Simulation summary

When a chlorine-for-selenium substitution (Cl_{Se}) (site 1 of 3) in Y2Bi2Se3Te3 (space group P1) (1/9 substitution) is calculated with PBE+D3(BJ) (remark: doubtful), the net spin moment of the cell is 0.333 μB and the largest spin moment on one atom is 0.036 μB.
When a neutral cadmium antisite on the tellurium site (Cd_{Te}) (next to 1 Cd and 3 Zn) in CdZnTe2 (space group R3m) (28-atom simulation cell, with respect to the elemental phases) is calculated with PBE, the defect formation energy is 3.1 eV.